## monoclinic Al2CuY in #12, tantalum substituting for yttrium (Ta_Y) (20-fold site), 1 in every 9 substituted
mBEEF results
remark: doubtful: it includes the strain energy of another functional's geometry
substitution energy E_sub: 2.97 eV

## tetragonal O5Sr3Ti in #140, sodium substituting for strontium (Na_Sr) (10-fold site), 1 in every 12 substituted
GGA-PBEsol results
substitution energy E_sub: 3.86 eV

## tetragonal GaInMg14 in #123, lead substituting for gallium (Pb_Ga), 1 in every 4 substituted
r2SCAN meta-GGA results
substitution energy E_sub: -0.05 eV

## Y2PdGa in P21/m, Cu substituting for Pd, 1 in 8
PET-OMat-S (machine-learned potential) results
substitution energy E_sub: 1.34 eV

## trigonal Se3TeTiZr in #156, niobium substituting for titanium (Nb_Ti), 1 in every 4 substituted
rVV10 results
substitution energy E_sub: 1.02 eV

## tetragonal platinum monosulfide in #84, tantalum substituting for platinum (Ta_Pt) (site 1 of 3), 1 in every 16 substituted
PET-MAD-S 1.6 (machine-learned potential) results
substitution energy E_sub: -0.50 eV

## Zn4S3Se in Pmc2_1, B-on-Zn substitution (site 2 of 4), 1 in 16
HSE06 hybrid DFT results
remark: doubtful: it includes the strain energy of another functional's geometry
substitution energy E_sub: 4.11 eV

## ilmenite magnesium metatitanate, zinc substituting for titanium (Zn_Ti), 1 in every 8 substituted
GGA-PBEsol results
substitution energy E_sub: 9.12 eV

## trigonal C4NbSiTa2 in #156, germanium substituting for carbon (Ge_C) (next to 1 Nb and 3 Ta), 1 in every 16 substituted
r²SCAN+SOC results
remark: doubtful: it includes the strain energy of another functional's geometry
substitution energy E_sub: 2.77 eV

## B2 MnPd in #221, chromium substituting for manganese (Cr_Mn), 1 in every 16 substituted
GGA-PBEsol results
substitution energy E_sub: 0.58 eV

## orthorhombic Ga6PSb5 in #25, indium substituting for gallium (In_Ga) (site 3 of 4), 1 in every 24 substituted
r²SCAN+SOC results
remark: doubtful: it includes the strain energy of another functional's geometry
substitution energy E_sub: 0.21 eV

## cubic indium digermanate, rhodium substituting for indium (Rh_In), 1 in every 8 substituted
DFT-LDA results
remark: doubtful: it includes the strain energy of another functional's geometry
substitution energy E_sub: 3.96 eV